Calculated properties

the reactant complex of the gas-phase protolysis TaI5 + CH3CH(CH3)OH → Ta(CH3CH(CH3)O)I4 + HI, singlet; ωB97X-D3(BJ); relative entropy at 298 K and 1 bar (vs. separated reactants): -168.6 J/(mol K); sum of Hirshfeld charges on the atoms of the first reactant: -0.21 e
the reactant complex of the gas-phase insertion YCl3 + SiF2 → Y(SiClF2)Cl2, singlet; ωB97X-D3(BJ); relative entropy at 298 K and 1 bar (vs. separated reactants): -151.8 J/(mol K); Y–F distance for the extra bond between the two reactants: 2.22 Å; bond order (Mayer) of the additional Y···F bonding interaction between the reactants: 0.34; sum of Hirshfeld charges on the atoms of the first reactant: 0.02 e
reaction intermediate of Ir(CH3)3F3 + Al(CH3)3 → Ir(CH3)4F2 + Al(CH3)2F (ligand exchange, gas phase), doublet, whose only reacting bonds are the old Al-C and the new Al-F, off the path; ωB97X-D3(BJ); relative entropy at 298 K and 1 bar (vs. separated reactants): -141.2 J/(mol K); sum of Hirshfeld charges on the atoms of the first reactant: -0.27 e; integrated spin density on the atoms of reactant 1: 0.01
the product complex of the gas-phase protolysis InF3 + HBr → InBrF2 + HF, singlet; ωB97X-D3(BJ); relative entropy at 298 K and 1 bar (vs. separated reactants): -120.8 J/(mol K); F–H distance for the extra bond between the two reactants: 1.54 Å; bond order (Mayer) of the additional F···H bonding interaction between the reactants: 0.16; sum of Hirshfeld charges on the atoms of the first reactant: -0.03 e
the reactant complex of the gas-phase reaction Zr(N(CH3)2)4 + C6H5OH → Zr(OC6H5)(N(CH3)2)3 + HN(CH3)2, singlet; second reactant: a molecular model of a phenolic hydroxyl; surface modeled: an oxidised carbon mask, or a resist; ωB97X-D3(BJ); relative entropy at 298 K and 1 bar (vs. separated reactants): -188.8 J/(mol K); sum of Hirshfeld charges on the atoms of the first reactant: 0.06 e
the reactant complex of the gas-phase oxidative addition Ir(MeCp) + H2S → IrH(MeCp)(SH), triplet; ωB97X-D3(BJ); relative entropy at 298 K and 1 bar (vs. separated reactants): -148.0 J/(mol K); sum of Hirshfeld charges on the atoms of the first reactant: -0.17 e; integrated spin density on the atoms of reactant 1: 1.88